First-principles data

With DFT-PBE, we obtain for As3BiNi4 (Pmm2) (under uniaxial strain of -1.5% in the [100] direction, other dimensions fixed) an electronic density of states near the Fermi level (within about 0.2 eV) of 0.605 states/eV per atom, an E_strained − E_unstrained of 1.925 meV/atom and a uniaxial stress σ (positive in tension) of -2.517 GPa.

With DFT (r2SCAN), we obtain for BaCaSb4 (Pm) (+1.6% biaxial strain in the (001) plane) (remark: doubtful) an electronic density of states near the Fermi level (within about 0.2 eV) of 0.153 states/eV per atom.

Calculations on PtSi4Ti (R-3m) with DFT (LDA) yield an electronic density of states near the Fermi level (within about 0.2 eV) of 0.356 states/eV per atom.

Calculations on TiCoSi (P-62m) (-1.5% uniaxial strain along [0001]) with optB88-vdW yield an electronic density of states near the Fermi level (within about 0.2 eV) of 0.805 states/eV per atom.

With DFT (LDA), we obtain for NbPtS4 (P2/m) an electronic density of states near the Fermi level (within about 0.2 eV) of 0.589 states/eV per atom.

With DFT-PBE, we obtain for CuGaNiPd (F-43m) an electronic density of states near the Fermi level (within about 0.2 eV) of 0.543 states/eV per atom and an average band velocity magnitude at E_F of 5.538 10⁵ m/s.

With AM05, we obtain for AuCl2Cu (P4/mmm) (lattice parameters set to AgCuCl2 values) (remark: doubtful) an electronic density of states near the Fermi level (within about 0.2 eV) of 0.154 states/eV per atom.

Calculations on InSnTe2 (P4/mmm) (+1% biaxial strain in the (001) plane, other dimensions held) with DFT (LDA) yield an electronic density of states near the Fermi level (within about 0.2 eV) of 0.417 states/eV per atom, an average band velocity magnitude at E_F of 6.155 10⁵ m/s, an E_strained − E_unstrained of 1.995 meV/atom and an avg. in-plane stress (+ = tension) of 1.184 GPa.

Calculations on GaNV2 MAX phase (under uniaxial strain of -1% in the [0001] direction) with DFT-PBEsol yield an electronic density of states near the Fermi level (within about 0.2 eV) of 0.761 states/eV per atom, an E_strained − E_unstrained of 0.643 meV/atom and a uniaxial stress σ (positive in tension) of -2.160 GPa.

Calculations on WC-type MoP (-0.8% isotropic strain within the (0001) plane) with DFT (r2SCAN) yield an electronic density of states near the Fermi level (within about 0.2 eV) of 0.361 states/eV per atom, an average band velocity magnitude at E_F of 6.553 10⁵ m/s, an E_strained − E_unstrained of 2.317 meV/atom and an avg. in-plane stress (+ = tension) of -3.222 GPa.

Calculations on Ni2PtSn (Fm-3m) with LDA (VWN) yield an electronic density of states near the Fermi level (within about 0.2 eV) of 0.578 states/eV per atom and an average band velocity magnitude at E_F of 5.804 10⁵ m/s.

With DFT-PBEsol, we obtain for CoNiSi2 (P4/mmm) (-1.2% isotropic strain within the (100) plane) an electronic density of states near the Fermi level (within about 0.2 eV) of 0.517 states/eV per atom, an E_strained − E_unstrained of 1.223 meV/atom and an avg. in-plane stress (+ = tension) of -1.393 GPa.

With LAK, we obtain for cubic antiperovskite CMgNi3 (under uniaxial strain of +1.6% in the [001] direction) an electronic density of states near the Fermi level (within about 0.2 eV) of 0.875 states/eV per atom.

Calculations on WGeSi (Cm) (+3% uniaxial strain along [010], other dimensions held) with DFT-PBEsol yield an electronic density of states near the Fermi level (within about 0.2 eV) of 0.167 states/eV per atom, an E_strained − E_unstrained of 16.60 meV/atom and a uniaxial stress σ (positive in tension) of 12.13 GPa.

With DFT-PBE, we obtain for C4Nb3Ta (Cmmm) (-1% isotropic strain within the (001) plane) an electronic density of states near the Fermi level (within about 0.2 eV) of 0.341 states/eV per atom, an E_strained − E_unstrained of 4.813 meV/atom and an avg. in-plane stress (+ = tension) of -6.795 GPa.

With DFT-PBE, we obtain for CoCu3 (R-3m) an electronic density of states near the Fermi level (within about 0.2 eV) of 0.677 states/eV per atom, an average band velocity magnitude at E_F of 4.318 10⁵ m/s, a spin polarization near E_F of -52.61 % and a maximum local spin moment of 1.723 Bohr magnetons.

Calculations on NbPt2S2Te4 (P3m1) (-1% biaxial strain in the (0001) plane) with PBE+D3(BJ) yield an electronic density of states near the Fermi level (within about 0.2 eV) of 0.557 states/eV per atom, an E_strained − E_unstrained of 1.425 meV/atom and an avg. in-plane stress (+ = tension) of -1.025 GPa.

Calculations on Fe2Mn (P-3m1) with DFT (LDA) (remark: not the ground state) yield an electronic density of states near the Fermi level (within about 0.2 eV) of 1.627 states/eV per atom, an average band velocity magnitude at E_F of 2.939 10⁵ m/s and a maximum local spin moment of 0.001 Bohr magnetons.

With WC, we obtain for Fe2P-type GePd2 (+1.5% isotropic strain within the (10-10) plane) an electronic density of states near the Fermi level (within about 0.2 eV) of 0.240 states/eV per atom.

Calculations on CuGdInO4 (I4mm) with DFT-PBEsol (remark: doubtful) yield an electronic density of states near the Fermi level (within about 0.2 eV) of 0.105 states/eV per atom and a spin polarization near E_F of 4.15 %.

With DFT-PBEsol, we obtain for PtSeTeZn (P4/mmm) an electronic density of states near the Fermi level (within about 0.2 eV) of 0.341 states/eV per atom and an average band velocity magnitude at E_F of 9.540 10⁵ m/s.

Calculations on Zn3TlPAs2 (P-6m2) (-0.5% biaxial strain in the (0001) plane) with optB88-vdW yield an electronic density of states near the Fermi level (within about 0.2 eV) of 0.441 states/eV per atom, an E_strained − E_unstrained of -0.081 meV/atom and an avg. in-plane stress (+ = tension) of -0.589 GPa.

With DFT (r2SCAN), we obtain for YZr (P-6m2) an electronic density of states near the Fermi level (within about 0.2 eV) of 1.303 states/eV per atom and an average band velocity magnitude at E_F of 2.780 10⁵ m/s.

With DFT (r2SCAN), we obtain for LiYCu4 (F-43m) an electronic density of states near the Fermi level (within about 0.2 eV) of 0.595 states/eV per atom.

Calculations on CCu3Se (Amm2) with DFT (r2SCAN) yield an electronic density of states near the Fermi level (within about 0.2 eV) of 0.444 states/eV per atom.

With DFT-PBE, we obtain for AgAu2Sn (Pmm2) an electronic density of states near the Fermi level (within about 0.2 eV) of 0.283 states/eV per atom.

Calculations on HPd (Fm-3m) with WC yield an electronic density of states near the Fermi level (within about 0.2 eV) of 0.235 states/eV per atom and an average band velocity magnitude at E_F of 7.700 10⁵ m/s.

Calculations on GeSiSn2 (R3m) (under uniaxial strain of +2.4% in the [11-20] direction) with DFT-PBE yield an electronic density of states near the Fermi level (within about 0.2 eV) of 0.190 states/eV per atom, an average band velocity magnitude at E_F of 4.882 10⁵ m/s, an E_strained − E_unstrained of 2.611 meV/atom and a uniaxial stress σ (positive in tension) of 1.274 GPa.

With WC, we obtain for N2NbTa (P3m1) an electronic density of states near the Fermi level (within about 0.2 eV) of 0.251 states/eV per atom and an average band velocity magnitude at E_F of 3.314 10⁵ m/s.

Calculations on AlAsBN (P3m1) (lattice parameters set to AlBNP values) with revTPSS yield an electronic density of states near the Fermi level (within about 0.2 eV) of 0.173 states/eV per atom.

Calculations on a 2D form of Re2S3Se with DFT-PBEsol yield an electronic density of states near the Fermi level (within about 0.2 eV) of 0.249 states/eV per atom.

Calculations on CoNi2Si6 (I4/mmm) with revPBE yield an electronic density of states near the Fermi level (within about 0.2 eV) of 0.168 states/eV per atom.